crystal  symmetry  case  theory  remark  result
Ga2MgSiAs4  I-42m, #121  negative charge carriers (e⁻)  HSE06 with spin–orbit coupling  -  thermoelectric power (TEP) at 900 K with doping of 1e+18 per cubic centimetre -509 μV K⁻¹; thermoelectric power (TEP) at 900 K with doping of 1e+19 per cubic centimetre -316 μV K⁻¹; thermoelectric power (TEP) at 900 K with doping of 1e+20 per cubic centimetre -154 μV K⁻¹
Zr2Ni2AlSb  I-42d  -  r2SCAN with spin–orbit coupling  The undoped crystal's own electrons and holes change the coefficient by 10 μV/K or more up to 10¹⁹ per cm³ at 600 K and up to 10²⁰ at 900 K, and the second set's often at heavier doping and lower temperature too. Those values, of which some even have their sign reversed, hang on the gap, and on giving electrons and holes the same relaxation time. HSE06 gives these bands a gap of 0.71 eV  undoped electrical conductivity over relaxation time at 600 K 0.026 ×10¹⁸ per Ω m s; undoped electrical conductivity over relaxation time at 900 K 0.44 ×10¹⁸ per Ω m s